First-principles data

porous organosilicate glass (SiCOH) with two methyl groups to three Si (modelled as Si27C18O45H54), reaction Si-O + H2 → Si-H + H-O of one molecule with one Si-O bond, lowest found in a search over such bonds / rev-vdW-DF2 on r²SCAN+rVV10 geometries (remark: the same calculation in r2SCAN+rVV10 missed its lab check on reaction energies; the glass is a bond-switching model) / reaction energy relative to the gas-phase molecule and the pristine glass (negative = exothermic): 0.90 eV
clean GaAs(110), C atom (bonded to 3 H and C; one of 2 alike) of intact adsorbed acetylacetone (enol), surface coverage 0.74 nm⁻² / r²SCAN on r²SCAN+rVV10 geometries / Bader charge on C in the ground state: 0.08 e / q_Bader(C) with the core hole (hole charge included): -1.16 e / core-hole-induced increase in the adsorbate's Bader electron count (overestimates CT): 0.16 / initial-state C 1s CLS range over like atoms (max − min): 0.25 eV
amorphous oxide of Ga and Zn in the atomic ratio 1:1, O vacancy holding one H (charge 0; as H on metal; the missing O was bonded to 1 Ga and 2 Zn; nearest metals Ga at 1.6 Å, Zn at 1.7 Å, Zn at 2.3 Å, Ga at 3.2 Å and Ga at 3.4 Å) / HSE06 on r²SCAN geometries (remark: not checked against measurements; a learned potential made the glass; this form is never the stable one in HSE06) / rms width of the whole ESR spectrum from In, Ga and H hyperfine coupling: 28.2 mT / rms EPR linewidth ΔB_rms (whole pattern, In, Ga and H hyperfine structure, top-contributing nucleus left out): 2.9 mT / normalized participation ratio of the spin density (~160-atom cell): 0.037
amorphous 1:3:2 indium-gallium-zinc oxide, Ga atom (neighbours O at 1.81, 1.82, 1.87 and 1.91 Å; nearest metal Zn at 3.08 Å; 2.39 Å from the defect) at interstitial H (charge +1; as a hydroxyl; nearest metals Ga at 2.4 Å, Zn at 2.5 Å, Ga at 2.9 Å, In at 3.0 Å and In at 3.0 Å) / LAK ΔSCF on r²SCAN geometries (remark: not checked against measurements; a learned potential made the glass; without the cell's charged background, about 0.2 eV higher per unit of positive charge) / ΔBE(Ga 2p) relative to the Ga mean in the defect-free film: 0.52 eV
4H-SiC(0001), with one H on each top Si atom, Cl atom (in Cl3Hf; bonded to Hf; Cl-Hf 2.33 Å) of the adsorbed product of the step Si-H* + HfCl4 → Si-HfCl3* + HCl, coverage 1.02 per nm² / r²SCAN ΔSCF on r²SCAN+rVV10 geometries (remark: not checked against measurements; the product may have lower forms) / Cl 2p3/2 core-level shift with respect to Hf-bound Cl in gaseous HfCl₄: -2.06 eV / Cl 2p3/2 CLS in the initial-state approximation, relative to Cl bonded to Hf in isolated HfCl₄ molecules: -0.61 eV / screening contribution to the Cl 2p3/2 binding energy shift with respect to Cl bound to Hf in gaseous HfCl₄: -1.45 eV
amorphous 5:1:6 indium-gallium-zinc oxide, In atom (bonded to 6 O at 2.10 to 2.35 Å) (the lower in coupling of 2 such), sample 2, generated by quenching, no defect introduced / LAK on r²SCAN geometries (remark: such values missed their lab check, which had only other elements; a learned potential made the glass) / ¹¹⁵In NMR quadrupolar coupling parameter C_Q: 189 MHz
o-HfO₂ (Pca21) with 6.25 cation % Sr filled layer by layer into adjacent cation planes stacked along [001] and compensating vacancies at 3.12% of the O positions, stress-free Hf₃₀Sr₂O₆₂ cell, monodomain, 1 = long axis, 3 = polarization direction with fluorite as the nonpolar reference / r2SCAN meta-GGA (remark: not checked against measurements) / elastic stiffness C44: 83 GPa / elastic stiffness C55: 73 GPa / elastic stiffness C66: 106 GPa
CH₃C* dissociation to CH₂C* + H* at the (110) surface of tungsten / rev-vdW-DF2 (remark: this method missed its lab check) / activation energy from the adsorbed reactant: 0.58 eV
missing O atom near the interface of amorphous HfO₂ with amorphous Al₂O₃, d = 1.9 Å from interface 2 into a-Al₂O₃, first shell 3 Al / 1 Hf, E_F = E_V (a-HfO₂), μ ref. O₂ molecule / r2SCAN meta-GGA (remark: one site in one model; not converged with the cell's size; not checked against measurements) / formation energy (q = +1): 4.04 eV
gas-phase dissociation BCl(NMe2)⁻ → BCl + NMe2⁻ / ωB97M-V//ωB97X-D3(BJ) (remark: not checked against measurements) / energy of dissociation at 0 K: 3.74 eV
Lu-doped monoclinic Hf₀.₅Zr₀.₅O₂ (P21/c) with Lu on 6.25% of cation sites and charge-compensating vacancies on 1.56% of O sites, epitaxially strained to the (111) plane of the polar phase at 0% biaxial strain, in its own lowest-energy orientation, single Hf₁₅Zr₁₅Lu₂O₆₃ SQS / HSE06 on r²SCAN+rVV10 geometries (remark: not checked against measurements; the monoclinic phase is strongly distorted) / theoretical VBM–CBM gap (counting any defect levels): 5.28 eV
diamond cubic Si (space group Fd-3m), complex formed by gold at a substitutional site and oxygen at an interstitial site, charge 0, spin 1/2, about Cs symmetry, nucleus: Si with 3 Si at 2.33 to 2.36 Å and 1 Au at 2.42 Å, with the most spin, mean of 2 alike / PBEsol on HSE06 geometries / site spin magnetisation (Voronoi-cell integration): 0.143 electrons
clean m-HfO₂(001), surface Hf atom (bonded to 5 O, and to O of the adsorbate; 0.8 Å below the adsorbate-free surface's top heavy atom) beside reacted O3 (split into O2 (on Hf) and O (on Hf and O)), surface coverage 0.95 nm⁻² / PBEsol ΔSCF on r²SCAN+rVV10 geometries (remark: its lab check passed, but had no case like this; the surface is metastable, as it has a lower form; its calibration, in a metal, may not carry over; other products may be lower; less sure for a transition metal in a compound) / E_B(Hf 4f7/2) (adsorbate-free surface E_vac = 0, calibrated to one experimental line): 21.65 eV
Hf₀.₅Zr₀.₅O₂ (polar orthorhombic Pca2₁) doped with Dy on 6.25% of the cation sublattice and charge-balanced by vacancies on 1.56% of O sites, no applied stress, one SQS realization with cell contents Hf₁₅Zr₁₅Dy₂O₆₃ / DFT-LDA (remark: not checked against measurements) / Hill bulk modulus, B_H: 224 GPa / modulus of rigidity (Hill average): 105 GPa
gaseous VI2, name: vanadium diiodide / binary-encounter-Bethe (BEB) theory on Hartree-Fock orbitals with an ωB97M-V threshold (remark: not checked against measurements; its ionization threshold is unsure; Hartree-Fock's electronic state may differ from DFT's) / ionization rate constant K_iz for Maxwellian electrons at T_e = 2 eV: 1.2e-15 m³/s / ionization rate constant K_iz for Maxwellian electrons at T_e = 3 eV: 7.6e-15 m³/s / ionization rate constant K_iz for Maxwellian electrons at T_e = 5 eV: 3.8e-14 m³/s / ionization rate constant K_iz for Maxwellian electrons at T_e = 10 eV: 1.5e-13 m³/s
a 5-layer stack of BN in Ab Ca Ab Ba Ab stacking, sites lettered from the bottom, anions in capitals / r²SCAN+rVV10 / interlayer distance between the facing atomic planes of layers 1 and 2 from the bottom: 3.275 Å / interlayer distance between the facing atomic planes of layers 2 and 3 from the bottom: 3.262 Å / interlayer distance between the facing atomic planes of layers 3 and 4 from the bottom: 3.273 Å / interlayer distance between the facing atomic planes of layers 4 and 5 from the bottom: 3.285 Å
amorphous Al₂O₃ surface with OH at an areal density of 7.2 nm⁻², C atom (in CH3Cl2Si; bonded to 3 H and Si) of reacted SiMeCl3 (split into CH3Cl2Si (on O) and Cl (with no bond to the surface)), surface coverage 0.90 nm⁻² / HSE06 ΔSCF on r²SCAN+rVV10 geometries (remark: its lab check passed, but had no case like this; one small patch, and a learned potential made the glass; the surface is metastable, as it has a lower form; other products may be lower) / E_B(C 1s) (adsorbate-free surface E_vac = 0, calibrated to one experimental line): 289.62 eV
amorphous InGaZnO4, In atom (bonded to 5 O; 3.76 Å from the defect) at an O vacancy (charge +2; the missing O was bonded to 1 In, 1 Ga and 1 Zn; nearest metals In at 1.7 Å, Zn at 2.1 Å, Zn at 3.0 Å, Ga at 3.1 Å and Ga at 3.4 Å) / LAK on r²SCAN geometries (remark: such values missed their lab check, which had only other elements; a learned potential made the glass; includes a lasting rearrangement of the glass) / ¹¹⁵In NMR quadrupolar coupling parameter C_Q: 196 MHz
amorphous 1:3:6 indium-gallium-zinc oxide, Ga atom (bonded to 4 O; 3.73 Å from the defect) at an O vacancy holding two H (charge 0; as two H on metals; the missing O was bonded to 1 Ga and 3 Zn; nearest metals Zn at 2.0 Å, Zn at 2.1 Å, Ga at 2.6 Å, Zn at 2.8 Å and Zn at 3.3 Å) / HSE06 on r²SCAN geometries (remark: such values missed their lab check; a learned potential made the glass) / nuclear quadrupole coupling constant C_Q of ⁷¹Ga: 9.1 MHz
AlF_ads + H_ads → Al_ads + HF_ads on aluminum-terminated Al₃Ta(110) / r²SCAN+rVV10//rev-vdW-DF2 (remark: the same calculation in rev-vdW-DF2 missed its lab check; a lower path, on which other bonds change too, may exist) / activation barrier with respect to the separately adsorbed reactants: 1.58 eV
cubic AlSb, molybdenum atom occupying an aluminum lattice site / r²SCAN+rVV10 / net atomic charge of Mo from Bader analysis, defect charge state +1: 0.63 e / net atomic charge of Mo from Bader analysis, defect charge state 0: 0.58 e / net atomic charge of Mo from Bader analysis, defect charge state -2: -0.07 e
NiI adsorbate on the Ni/Si-terminated NiSi(111) facet / RPBE//rev-vdW-DF2 (remark: the same calculation in rev-vdW-DF2 missed its lab check) / ΔE_f (vs. Ni(s), HI(g), H₂(g)): -1.95 eV
entrance complex for the TaF₄ + HF abstraction channel of the gas-phase H + TaF₅ reaction, doublet state / ωB97X-D3(BJ) / ΔS with respect to the free reactants at 298 K and 1 bar: -44.8 J/(mol K) / Hirshfeld partial charge summed over the first reactant's atoms: -0.01 e / net spin population on the first reactant fragment: 0.01
Ti2AlN (space group P63/mmc) / r2SCAN meta-GGA (remark: not checked against measurements) / a-axis Drude plasma energy squared: 17.3 eV² / (ħω_p,c)²: 11.8 eV²
stack of Al-doped HfO2/SiO2 on Si(001), interface 2, the first interface of SiO2 with HfO2 / HISS (remark: one small model of the interface; the same calculation in HSE06 missed its lab check) / E_V(a-SiO₂) − E_V(a-HfO₂): -0.34 eV / conduction band offset, E_C(a-HfO₂) − E_C(a-SiO₂): -1.85 eV
gas-phase reaction [GaH2(SMe)]2 → 2 GaH2(SMe) / a collision-limit estimate on ωB97M(2)//PBE0-D3(BJ) (remark: not checked against measurements) / log10 of the upper-bound first-order rate constant (s⁻¹) in the high-pressure limit at 200 °C: 3.1 / log10 of the upper-bound first-order rate constant (s⁻¹) in the high-pressure limit at 300 °C: 5.8 / log10 of the upper-bound first-order rate constant (s⁻¹) in the high-pressure limit at 400 °C: 7.8
NH₂-covered Si/Ti-terminated C54-TiSi₂(131) (a < b < c setting), simulation cell of 1.11 nm² in the surface plane / rev-vdW-DF2 (remark: at best metastable in rev-vdW-DF2; lies above a mixture of thinner and denser layers in rev-vdW-DF2) / work function Φ at 13.6 nm⁻²: 2.83 eV / mean atoms-in-molecules (Bader) net charge per adsorbate at 13.6 per square nanometre: -0.71 e
IrAl (space group Pm-3m), freestanding [110]-oriented nanowire, 0.49 nm in diameter,, 6 atoms/cell, cell formula Al₃Ir₃, 300 K, I ∥ wire axis / r2SCAN meta-GGA (remark: not checked against measurements; magnetic here, unlike the bulk, perhaps spuriously; functionals differ widely on its moments; its moments gain little, and may vanish with more k-points; very sensitive to the Fermi level) / ballistic Landauer conductance: 1.13 G₀ / ballistic conductance per unit cross-sectional area: 0.459 ×10¹⁵ S/m² / per-area ballistic conductance ratio (G/A)/(G/A)_bulk: 1.50 / conductivity relative to bulk at the same constant relaxation time: 0.755 / majority-spin fraction of the ballistic conductance: 75 %
surface step CHCHCHCHCHCH* + O* → CHCHCHCHCHC* + OH* on the (111) face of rhodium / optB88-vdW//rev-vdW-DF2 (remark: not checked against measurements) / ΔE_rxn (species adsorbed separately): 0.17 eV
appearance of Pd⁺ from gas-phase PdI under electron impact (co-products: I + 2 e⁻) / ωB97M-V//ωB97X-D3(BJ) (remark: not checked against measurements; includes a large, rough spin-orbit shift) / 0 K thermochemical threshold energy: 10.17 eV
amorphous 2:3:1 indium-gallium-zinc oxide, O atom (neighbours Ga at 1.88 Å (which has 5 O), Zn at 1.90 Å (4 O), In at 2.27 Å (5 O), Zn at 2.28 Å (5 O)), sample 1, generated by quenching, no defect introduced / r2SCAN meta-GGA (remark: not checked against measurements; a learned potential made the glass) / initial-state chemical shift of the O 1s binding energy from its mean in the defect-free film: 0.04 eV
Al(C2H5)2(acac) adsorbed on Al-terminated θ-CuAl2(001), acac: acetylacetonate / detailed balance with unit sticking on optB88-vdW//rev-vdW-DF2 (remark: the same calculation in rev-vdW-DF2 missed its lab check on binding energies) / log10 of the thermal desorption rate constant k_des in s⁻¹ at 200 °C: -2.9 / log10 of the thermal desorption rate constant k_des in s⁻¹ at 300 °C: 1.1 / log10 of the thermal desorption rate constant k_des in s⁻¹ at 400 °C: 4.0